crystal & system & method & remark & result \\
\hline
α-cristobalite SiO2(101) with 4.9 single Si-OH groups per nm² & etch step (*O)3Si(OH) + HF(g) + NH3(g) → (*O)3SiF + H2O(g) + NH3(g) (HF replacing OH, with NH3 as the proton's relay), 1.63 nm² slab cell & ωB97M-V//r²SCAN+rVV10 & r2SCAN+rVV10 missed its lab check on barriers; a higher saddle may lie on the way; other bonds change too; the saddle covers only a later part of the step & energy barrier from the adsorbed state 1.00 eV; overall barrier including desorption (largest rise from any state to a later one) 1.26 eV \\
(2×1) Si0.5Ge0.5(100) with one hydrogen atom chemisorbed on each atom of the surface dimers & etch step (*Ge)(*Si)(*SiH)GeF + HF(g) + H2O(g) → (*Ge)(*Si)GeF2 + *SiH2 + H2O(g) (HF breaking the Ge-Si dimer bond, with H2O as the proton's relay), initial Ge coordination: F 1.77, Si 2.40, Si 2.46, Ge 2.44 Å, 2.46 Å bond broken, cell area 1.22 nm² & rev-vdW-DF2//r²SCAN+rVV10 & r2SCAN+rVV10 missed its lab check on barriers; one random arrangement of the alloy & activation energy Ea with respect to the adsorbed reactant state 1.42 eV; ETS (relative to separated reactants) 0.48 eV; reverse barrier height measured from the adsorbed product state 1.43 eV \\
β-Si3N4(0001) surface with 6.0 NH2/nm² and 6.0 NH/nm² & reaction N-H* + Si2H6 → N-SiH2(SiH3)* + H2 (first ligand exchange), A_cell = 1.50 nm² & HSE06-D3(BJ)//r²SCAN+rVV10 with a ωB97M-V cluster correction & r2SCAN+rVV10 missed its lab check on barriers & reaction barrier with respect to the adsorbed initial state 1.57 eV; energy of the transition state with respect to the infinitely separated reactants 1.14 eV; Ea,rev (from adsorbed products) 1.94 eV; overall energy barrier including desorption (largest rise from any state to a subsequent one) 1.57 eV \\
(100) face of germanium in the 2×1 reconstruction, with each dimer passivated by one OH and one H and OH confined to one side of the row & etch step (*Ge)2(*GeH)Ge(OH) + HF(g) + HF(g) → (*Ge)(*GeH)GeF(OH) + *GeH + HF(g) (HF breaking the Ge-Ge back bond, with a second HF as the proton's relay), at the Ge coordinated before reaction to one O (1.80 Å) and three Ge (2.44, 2.45, 2.52 Å), the 2.44 Å bond breaking, 1.28 nm² cell & rev-vdW-DF2//r²SCAN+rVV10 & r2SCAN+rVV10 missed its lab check on barriers; the relay never takes the proton & activation energy Ea with respect to the adsorbed reactant state 1.87 eV; ETS (relative to separated reactants) 0.24 eV; reverse barrier height measured from the adsorbed product state 0.86 eV \\
(111) surface of silicon with every outermost atom terminated by a single hydrogen atom & etch step (*Si)3Si(CH3) + HF(g) → (*Si)2SiF(CH3) + *SiH (HF breaking the Si-Si back bond), A_cell = 1.15 nm² & r²SCAN+rVV10 & this method missed its lab check on barriers; a lower path may exist & activation energy Ea with respect to the adsorbed reactant state 1.97 eV; ETS (relative to separated reactants) 1.80 eV; reverse activation energy 2.01 eV \\